a-Nb<sub>0.58</sub>Bi<sub>0.42</sub>O<sub>2.08</sub> by r2SCAN+rVV10 (remark: a learned potential made the glass) → density ρ 6.240 g/cm3, modulus of elasticity 60.4 GPa, mean cationic coordination number ⟨CN⟩ 5.68, mean bond distance 2.115 Å, formation energy per atom -2.36 eV/atom